Calculated properties

PET-OMat-S (machine-learned potential) predicts that HfTiW2Si4 in Pm has a cell volume per atom of 15.1 Å³/atom.

rev-vdW-DF2 predicts that Ga2SeS in P-6m2 (-2.4% biaxial strain in the (0001) plane) (remark: doubtful) has an electron band mass of 0.42 m₀.

LDA predicts that Si3CSn2 in P3m1 (+1.5% biaxial strain in the (0001) plane) has a density of states within about 0.2 eV of the Fermi energy of 0.120 states/eV per atom, a strain energy per atom of 4.765 meV per atom and a mean in-plane stress (negative in compression) of 2.583 GPa.

PBEsol gives Be3Cd2Zn2S7 in R3m (on the lattice of Be3Cd2Zn2Se7) an avg. NN distance rNN of 2.311 Å and a first-shell ⟨d⟩ at the S site of 2.380 Å.